{"formula": "K2SiTe3", "sg": "Cmc21", "xc": "r2SCAN+rVV10", "net magnetization [Bohr magnetons per atom]": 0.00}